DFT results

## KTl2UI6 (R3)
r²SCAN+U results
electron density-of-states effective mass: 3.2 m_0
CB effective density of states at 300 K: 1.4e+20 cm⁻³
gap to the next-higher conduction band in the same spin channel: 0.00 eV
opposite-spin CB edge relative to the overall CB minimum: 0.39 eV
hole density-of-states effective mass: 10 m_0
300 K effective density of valence-band states NV: 8.1e+20 cm⁻³